DFT results

Compound & System & Theory & Remark & Result \\
\hline
α-cristobalite SiO$_{2}$(101) surface with 4.9 single silanols/nm² & etch step (*CH2)SiF(CH3)2 + HF(g) + H2O(g) → *CH3 + H2O(g) + SiF2(CH3)2(g) (HF breaking the last Si-C back bond, with H2O as the proton's relay), simulation cell of 1.63 nm² & rev-vdW-DF2//r²SCAN+rVV10 & r2SCAN+rVV10 missed its lab check on barriers & intrinsic activation barrier (referenced to the adsorbed reactants) 1.92 eV; relative TS energy (separated reactants = 0) 0.65 eV; transition-state energy relative to the adsorbed products 2.70 eV \\
bare β-Si3N4(0001) & reaction ZrCp(NMe2)3 → Zr(C5H5)(NMe2)2* + NMe2* (dissociative adsorption), in-plane supercell area of 1.50 nm² & rev-vdW-DF2//r²SCAN+rVV10 & r2SCAN+rVV10 missed its lab check on barriers & transition-state energy above the adsorbed reactants 1.16 eV; relative energy of the TS (separated reactants = 0) -4.88 eV; reverse activation energy 0.43 eV \\